With HSE06, we obtain for a sheet of In2Si2P3Br3 a calculated electronic band gap of 2.4 eV.
With HSE06+D3, we obtain for the titanium tin platinum sulfide TiSnPtS6 (space group R3, No. 146) ((0001)-plane biaxial strain: -1%) a calculated electronic band gap of 1.7 eV.
With HSE06, we obtain for MgCu2SiSe4 (space group Pmn21) (+0.5% uniaxial strain along [010]) a calculated electronic band gap of 2.1 eV.
Calculations on Ba2Ni3Sb2O2 (space group I4/mmm, No. 139) with rMS-RPBEl yield a calculated electronic band gap of 0.0 eV.
With rVV10, we obtain for C5H5BrNO4Re (space group P-1, No. 2) (pressurized to 3 GPa) a calculated electronic band gap of 2.7 eV.
Calculations on the rubidium copper indium fluoride RbCuInF6 (space group P312, No. 149) with LDA yield a calculated electronic band gap of 0.0 eV.
With AM05, we obtain for PbB2Se4 (space group I422, No. 97) a calculated electronic band gap of 1.7 eV.
Calculations on In2Ga2Te3O3 (space group Cm, No. 8) with HSE06+D3(BJ) yield a calculated electronic band gap of 0.0 eV.
With rMS-RPBEl, we obtain for YMo4Cu3O12 (space group Im-3) a calculated electronic band gap of 0.0 eV.
With TASK, we obtain for NaBa2O6At (space group Fm-3m, No. 225) a calculated electronic band gap of 2.3 eV.
Calculations on HfMoSe3Te (space group Pm, No. 6) with PBEsol+DMFT yield a calculated electronic band gap of 0.0 eV.
With DSH, we obtain for Ba2UZnO6 (space group Fm-3m) a calculated electronic band gap of 4.9 eV.
With HSE06, we obtain for intermetallic FeIr4 (space group C2/m, No. 12) a calculated electronic band gap of 0.0 eV.
Calculations on Nb2Mn3Au (space group P63/mmc) with HSE06 yield a calculated electronic band gap of 0.0 eV.
With LDA, we obtain for B2 WMo (space group Pm-3m) a calculated electronic band gap of 0.0 eV.
With HSE06, we obtain for the strontium lead molybdenum oxide SrPbMo2O8 (space group I-4, No. 82) (uniaxial [001] strain of +0.8%) a calculated electronic band gap of 4.4 eV.
Calculations on La2YSbAs (space group Pmc21, No. 26) (lattice fixed to that of La2YSbP) with r2SCAN yield a calculated electronic band gap of 0.0 eV.
Calculations on intermetallic Mg2RhAl3 (space group R-3m, No. 166) (pressurized to 10 GPa) with HSEsol yield a calculated electronic band gap of 0.0 eV.
Calculations on Pb4SSeTe2 (space group Cmmm) with N12-SX yield a calculated electronic band gap of 0.6 eV.
Calculations on the vanadium silver oxide V2AgO6 (space group P-1, No. 2) with PBEsol (remark: doubtful: the gap is so narrow that the bands may be crossed or inverted) yield a calculated electronic band gap of 0.1 eV.
Calculations on AgSc4AlSe8 (space group P-42m) (+2.4% uniaxial strain along [100]) with OFR2 yield a calculated electronic band gap of 1.8 eV.
With r2SCAN, we obtain for B8N3As4Sb (space group P3m1) a calculated electronic band gap of 0.0 eV.
Calculations on Ba2AuO2Br (space group R-3m, No. 166) with DD-RSH-CAM yield a calculated electronic band gap of 5.0 eV.
Calculations on Sc6C2N (space group C2/m) (on the lattice of Y6C2N) with vdW-DF3-opt2 yield a calculated electronic band gap of 0.0 eV.
With HSE06, we obtain for CdOsBr6 (space group R-3) a calculated electronic band gap of 0.0 eV.
With HSE06, we obtain for CuCdGe2As4 (space group I-4, No. 82) (+2.4% biaxial strain in (001), no Poisson relaxation) a calculated electronic band gap of 0.0 eV.
Calculations on the strontium calcium magnesium chloride Sr2CaMgCl8 (space group Cmmm, No. 65) ((100)-plane biaxial strain: +2%) with MN12-SX yield a calculated electronic band gap of 5.7 eV.
Calculations on the cesium selenide CsSe3 (space group P-1, No. 2) (uniaxial [001] strain of +1.6%) with HSE06 yield a calculated electronic band gap of 1.8 eV.
Calculations on ZrCrSe4 (space group P2/m) with LDA yield a calculated electronic band gap of 0.0 eV.
With HSE06, we obtain for ordered Ba0.5Ca0.5SnO3 (space group P4/mmm, No. 123) a calculated electronic band gap of 3.1 eV.
With DD-RSH-CAM, we obtain for intermetallic LiHfRhPb (space group F-43m, No. 216) a calculated electronic band gap of 1.4 eV.
Calculations on Ti6SiC2 (space group P-6, No. 174) with r2SCAN+rVV10 yield a calculated electronic band gap of 0.0 eV.